Computed values

Task: estimate the WC result for InSb (+1% biaxial strain in the (001) plane).
Answer: E_strained − E_unstrained 0.821 meV per atom and half-trace of the in-plane stress tensor (compression negative) 0.549 GPa